Calculated properties

Task: estimate the AM05 result for intermetallic PtCo<sub>2</sub>Ni<sub>9</sub> [P4/mmm] (at 4 GPa).
Answer: net moment 0.77 μB per atom

Q: What does DFT (PBEsol) give for Cu4Co8Sn3Si [R-3m]?
A: The net moment is 0.02 μB per atom.

Task: estimate the DFT-LDA result for intermetallic MnFe<sub>2</sub>Ni<sub>8</sub> [C2/m] (+3.6% uniaxial strain along [100]).
Answer: net moment 1.16 μB per atom

Task: estimate the hybrid DFT (HSE06) result for CrMo2C2 [R-3m] (on the lattice of VMo2C2).
Answer: net moment 0.37 μB per atom